r2SCAN run on Na2CdO2 (space group P21/c), metal: Na finished: reduction limit against Na = 0.80 V, capacity for Na of the first step of reduction = 141 mAh/g, oxidation limit against Na = 1.78 V, capacity for Na of the first step of oxidation = 70 mAh/g
r2SCAN run on ordered Rb0.5Na0.5TaO3 (space group Fm-3m, No. 225), metal: Na finished: reduction limit against Na = 0.54 V, capacity for Na of the first step of reduction = 24 mAh/g
r2SCAN run on FeNaSiF7 (space group Imma, No. 74), metal: Na finished: reduction limit against Na = 2.95 V, capacity for Na of the first step of reduction = 112 mAh/g, oxidation limit against Na = 3.23 V, capacity for Na of the first step of oxidation = 56 mAh/g
r2SCAN run on NaUO3 (space group Im-3), metal: Na finished: reduction limit against Na = 0.77 V, capacity for Na of the first step of reduction = 43 mAh/g, oxidation limit against Na = 2.42 V, capacity for Na of the first step of oxidation = 43 mAh/g
r2SCAN+rVV10 run on Na4SiSe4 (space group P-421c, No. 114), metal: Na finished: reduction limit against Na = 1.27 V, capacity for Na of the first step of reduction = 61 mAh/g, oxidation limit against Na = 2.09 V, capacity for Na of the first step of oxidation = 123 mAh/g
r2SCAN run on orthorhombic NaTaO3 (space group Pnma), metal: Na finished: reduction limit against Na = 0.48 V, capacity for Na of the first step of reduction = 133 mAh/g, oxidation limit against Na = 3.54 V, capacity for Na of the first step of oxidation = 53 mAh/g
r2SCAN run on Na3GdBr6 (space group R-3), metal: Na, start: crystal (remark: the crystal is unstable) finished: reduction limit against Na = 1.28 V, oxidation limit against Na = 3.57 V, width of the voltage window against Na = 2.29 V